According to HSE06, an O vacancy (charge +1; the missing O was bonded to 1 In and 3 Zn; nearest metals Zn at 1.7 Å, Zn at 2.3 Å, Zn at 2.4 Å, In at 2.6 Å and Zn at 3.3 Å) in amorphous In-Zn-O with In:Zn = 1:5 (remark: not checked against measurements; a learned potential made the glass) has an energy above the average of the two neighbouring charge states (positive values indicate a form that is never stable) of 0.84 eV.
According to rev-vdW-DF2, H/Ir(111) (EtCp precoverage 1.2 nm⁻²) (1.61 nm² cell) has a q<sub>Bader</sub>(ads) of -0.14 e, an adsorbate-induced work function change of -0.02 eV and an upper end of the adsorbate's harmonic vibrational spectrum of 1127 cm^-1.
According to PBE0-D3(BJ)//ωB97X-D3(BJ), gaseous Ru(OAc) (name: (acetato)ruthenium) has an electronic energy difference E(doublet) − E(quartet) of 0.43 eV.
According to LDA, wurtzite-structure AlN with 8.33% of its cation sites occupied by B ((0001) film at 0% biaxial strain, one quasi-random Al44B4N48 cell, single domain) (remark: not checked against measurements) has a 33 component of the piezoelectric stress tensor e of 1.58 C/m2, a 31 component of the piezoelectric stress tensor e of -0.63 C/m2, a 15 component of the piezoelectric stress tensor e of -0.31 C/m2 and a piezoelectric stress constant e<sub>31</sub>,f of a clamped thin film of -1.12 C/m2.
According to PBEsol ΔSCF on r2SCAN+rVV10 geometries, a Zr atom (bonded to 4 Cl, and to 2 O of the surface) of intact adsorbed ZrCl4 on (101) face of alpha-cristobalite SiO<sub>2</sub> carrying 4.9 hydroxyls per square nanometre as single silanols (coverage 0.61 per nm²) (remark: its lab check passed, but had no case like this; its calibration, in a metal, may not carry over; less sure for a transition metal in a compound) has a Zr 3d5/2 BE (vs. E<sub>vac</sub> of the adsorbate-free surface, one-point calibration to experiment) of 187.70 eV.
At the PBEsol + Boltzmann transport with a constant relaxation time level, TlBi2 [P6/mmm] (r2SCAN structure) (remark: the same calculation in r2SCAN missed its lab check on Hall coefficients for a constant mean free path; without dispersion, so weakly bound layers or chains may lie too far apart; the lattice has imaginary phonons at 295 K in one or more functionals; a component's sign depends on the scattering that is assumed) shows a normal Hall coefficient at 295 K (low field along a, negative for n-type conduction) of 0.199 ×10⁻¹⁰ m³/C, a normal Hall coefficient at 295 K in a weak magnetic field parallel to c (negative for n-type conduction) of -1.84 ×10⁻¹⁰ m³/C and a low-field ordinary Hall constant at 295 K, averaged over field directions (positive if hole-like) of -0.482 ×10⁻¹⁰ m³/C.
At the HSE06+rVV10 on r2SCAN+rVV10 geometries level, free-standing pristine monolayer 1H-WSe2, at 2% biaxial tension shows a top filled electronic level, measured from the vacuum level of -5.65 eV and a vacuum-referenced LUMO energy of -3.86 eV.
According to rev-vdW-DF2, cyclo[C(CH2CH3)CH2CH2CH2CH] adsorbed on Si-terminated CoSi2(111) (remark: this method missed its lab check on binding energies) has an adsorption free energy in the harmonic approximation at 200 °C and 10 Pa of 0.55 eV, an adsorption free energy in the harmonic approximation at 300 °C and 10 Pa of 0.80 eV and an adsorption free energy in the harmonic approximation at 400 °C and 10 Pa of 1.06 eV.